Simulation summary

We ran r2SCAN shifted to the HSE06 gap on K3 O8 P2 Pr1 (P2<sub>1</sub>/m) (remark: 4f levels left out) and found that its E<sub>onset</sub> (direct absorption, α = 1/μm) is 6.90 eV, its theoretical energy difference ΔE (absorption onset minus band gap) is 0.26 eV, its E<sub>onset</sub> (direct absorption, α = 10/μm) is 7.41 eV, its optical absorption coefficient for vertical transitions at a wavelength of 589 nm is 0.00 per μm and its maximum theoretical PV efficiency for a 0.5-micrometer-thick absorber (direct absorption only) is 0.0 %.

When Ca5 F22 Zr3 (P2<sub>1</sub>2<sub>1</sub>2) is calculated with r2SCAN shifted to the HSE06 gap, the E<sub>onset</sub> (direct absorption, α = 1/μm) is 8.08 eV, the theoretical energy difference ΔE (absorption onset minus band gap) is 0.30 eV, the E<sub>onset</sub> (direct absorption, α = 10/μm) is 8.99 eV, the optical absorption coefficient for vertical transitions at a wavelength of 589 nm is 0.00 per μm and the maximum theoretical PV efficiency for a 0.5-micrometer-thick absorber (direct absorption only) is 0.0 %.